Calculated properties

crystal; space group; system; functional; remark; net magnetization [μ_B/atom]
sodium zinc manganese chloride (Na2ZnMnCl6); R3, rhombohedral; -; PBEsol; -; 0.5
Eu2H3Cl; P-3m1; +1.6% biaxial strain in the (0001) plane; HSE06; -; 2.3
MnGe4Se5; I4, tetragonal; -; N12; not the ground state; 0.5
Sr3RuO6; C2/m; -1% uniaxial strain along [100]; WC; -; 0.2
Ba2MnMoO6; Fm-3m; -; LDA; -; 0.3
lead silver iridium fluoride (PbAg2IrF8); P2/m, monoclinic; -; optPBE-vdW; -; 0.1
Fe4Co5 intermetallic; I4/mmm, tetragonal; -; HSE12s; -; 2.5
Ag2CrSe2F; Pmmn, orthorhombic; spins antiparallel between neighbouring (010) planes; HSE06; -; 0.0
Fe2Co7Pt3 intermetallic; Cm, monoclinic; -; HSE06; -; 1.8
IrCoGa2; P4/mmm; -; PBEsol; -; 0.1
NiPS3; C2/m; +1% uniaxial strain along [100]; rev-vdW-DF2; -; 0.0
Zn2MnPN4; Amm2; -; HISS; -; 0.0
sodium iron sulfide (NaFeS2); I-42d, tetragonal; using the AgFeS2 cell parameters; HSE06; -; 0.0
yttrium lutetium copper oxide (YLuCu4O8); I-4, tetragonal; -; optPBE-vdW; -; 0.1
NbVSSe3; P3m1; -; TM; -; 0.1
barium chromium oxide (BaCr2O5); Pmmn, orthorhombic; +4.5% [001] uniaxial strain; LDA; -; 0.0